Simulation summary

[GGA-PBEsol] C1 N2 Ti1 W2 (P6̄m2, no. 187), manganese substitutional on tungsten (Mn_{W}), 1 in 8 (remark: doubtful): DOS within ~0.4 eV of EF = 0.331 states/eV per atom
[GGA-PBE] Ge2 Mo1 Si2 Ta1 (Amm2, no. 38): DOS within ~0.4 eV of EF = 0.305 states/eV per atom
[GGA-PBEsol] GeSi5N8 (I-4), neutral H interstitial, 56-atom cell, from the pure elements: E_form = 2.63 eV
[DFT-LDA] trigonal BaSi2 (P-3m1): DOS within ~0.2 eV of EF = 0.336 states/eV per atom
[r²SCAN] As2 Ga6 P3 Sb1 (P3m1, no. 156), iron substitutional on gallium (Fe_{Ga}) (next to 3 As and 1 P), 16.7% Fe (remark: doubtful: the moment doesn't fit the electron count, so bands are partly filled on this k-mesh): net magnetic moment of the simulation cell (spin only) = 3.793 μ_B, maximum spin magnetic moment on a single atom = 3.204 μ_B
[GGA-PBE] CoWP (Pnma), (010) surface, 7.5 Å film: DOS within ~0.2 eV of EF = 0.986 states/eV per atom
[GGA-PBEsol] Al1 Pd1, film, in (110) orientation,, about 9 Å thick, with Ti for the outermost Al: mean nearest-neighbor separation = 2.596 Å, height difference Δz between the highest and lowest atoms = 6.798 Å, separation between a replacement atom and the closest atom in the rest of the thin film = 2.653 Å
[GGA-PBE] tetratantalum hafnium pentacarbide (Immm, no. 71), neutral missing tantalum atom (V_{Ta}) (site 2 of 2), 30-atom cell, from the pure elements: E_form = 4.66 eV
[r²SCAN] Mg1 O6 Si2 Zn1 (R3, no. 146) (remark: doubtful: it includes the strain energy of another functional's geometry): ΔHf = -2.70 eV atom⁻¹
[GGA-PBEsol] beta-cobalt metal: lattice parameter a = 3.477 Å, mass per unit volume = 9.309 g cm⁻³, mean nearest-neighbor separation = 2.459 Å, average distance from Co to its 12 nearest neighbors = 2.459 Å; vs measured: a = 3.544 Å (β, fcc, 298 K), density = 8.7 g/cm³ (β, fcc (A1), 291 K)
[r²SCAN] zinc metasilicate (Imm2, no. 44), nitrogen substitutional on oxygen (N_{O}) (site 4 of 4), 16.7% N: net magnetic moment of the simulation cell (spin only) = 1 μ_B, maximum spin magnetic moment on a single atom = 0.537 μ_B
[rev-vdW-DF2] Ga1 Ge2 Sb1 Te5 (P3m1, no. 156): DOS within ~0.4 eV of EF = 0.390 states/eV per atom
[DFT-LDA] Li3PS4 (I-42m) (remark: doubtful: it includes the strain energy of another functional's geometry): ΔHf = -1.06 eV atom⁻¹
[GGA-PBEsol] Ni3 Ru1(001) surface (Pmmn, no. 59), 8.6 Å film: mean nearest-neighbor separation = 2.436 Å, slab thickness d between the centres of the outermost atoms = 6.950 Å, shortest interatomic contact = 2.400 Å
[PBEsol0] SnGeO2 (P4/nmm), neutral O interstitial, 32-atom cell: computed largest Eg near the Fermi energy = 2.532 eV, computed E_LUMO − E_HOMO = 2.532 eV
[DFT-LDA] Al7 Ga1(112̄0) surface (R3̄m, no. 166), 4.1 Å film: specific surface energy = 1.08 J/m²
[PBE+D3(BJ)] Se2 Te2 Ti1 Zr1 (Pm, no. 6), phosphorus substitutional on selenium (P_{Se}) (next to 2 Ti and 1 Zr), 1 in 8: energy of substitution = 1.19 eV
[GGA-PBE] In2ScGaAl4N8 (Cm): mass per unit volume = 4.666 g cm⁻³, mean nearest-neighbor separation = 1.948 Å, lattice parameter a = 10.76 Å, b-axis length = 6.573 Å, c lattice constant = 7.822 Å, β (conventional cell) = 133.5 °
[PBE+D3(BJ)] Ni2 Se1 Te1 (R3m, no. 160): lattice parameter a = 3.724 Å, c lattice constant = 18.62 Å, mass per unit volume = 7.219 g cm⁻³, mean nearest-neighbor separation = 2.364 Å, mean layer spacing = 6.205 Å
[r²SCAN] Ge2 Pb1 Si1(010) surface (Cm, no. 8), 4.2 Å film (remark: doubtful: it includes the strain energy of another functional's geometry): specific surface energy = 0.67 J/m²
[HSEsol] Hf1 S4 Ti1 (P2/m, no. 10), isolated sheet, 2 layers (remark: doubtful: the step to a band edge, which was taken from another method's bands, may not hold here): computed minimum direct energy gap = 1.010 eV
[PBE+D3(BJ)] ScBiSb2Te6 (Pm): cell volume per atom = 31.4 Å3/atom
[DFT-LDA] Mo1 Se1 Te1 (P3̄m1, no. 164), neutral tellurium self-interstitial (Teᵢ), 24-atom cell, from the pure elements (remark: doubtful: it includes the strain energy of another functional's geometry): E_form = 2.50 eV
[DFT-LDA] Pb2SeTe (R-3m), (11-20) surface, 6.7 Å film: work function φ = 4.40 eV
[r²SCAN] As4 Cd1 Mg1 Si2 (I4̄, no. 82): cell volume per atom = 23.7 Å3/atom
[DFT-LDA] In1 Sb3 Te6 (Cm, no. 8): computed bandgap energy = 0.00 eV
[MS2] antiperovskite Y₃TlC (Pm3̄m, no. 221): computed E_LUMO − E_HOMO = 0.000 eV
[GGA-PBE] C2 Hf1 Zr1 (R3̄m, no. 166), neutral missing hafnium atom (V_{Hf}), under +1% of biaxial strain in the (0001) plane ({111} on the underlying cubic axes), 32-atom cell, from the pure elements: E_form = 9.38 eV
[r²SCAN] Li1 Pd2 Sn1(110) surface (Fm3̄m, no. 225), 9.0 Å film: work function φ = 4.30 eV
[GGA-PBE] Al1 As6 Ga5(010) surface (Cm, no. 8), 12.2 Å film (remark: doubtful: the reference from which the result counts may be unsound): specific surface energy = 0.56 J/m²
[HSE06@PBE] Ge1 O4 Zr1(010) surface (Cmmm, no. 65), 10.0 Å film: ionisation energy = 8.11 eV
[GGA-PBEsol] tritin tetranitride (P31c, no. 159), neutral missing tin atom (V_{Sn}) (site 1 of 2), 28-atom cell, N-rich: E_form = 9.07 eV